Simulation summary

Task: estimate the r²SCAN result for Hf15 O32 Re1 [Cm] (remark: the magnetic order is undecided).
Answer: magnetic moment per atom 0.06 μB per atom

Q: What does r2SCAN+rVV10 give for the (001) facet of Cd1 Cu2 Se3 Si1 Te1 [Cm] (remark: may be polar)?
A: The surface energy is 0.81 J m-2.

Task: estimate the HSE06+D3 result for AgCd2InS4 [Cm].
Answer: E_f -0.61 eV atom⁻¹

Task: estimate the r²SCAN result for Ge15 Rh1 Se8 Te8 [P1].
Answer: E_f -0.08 eV atom⁻¹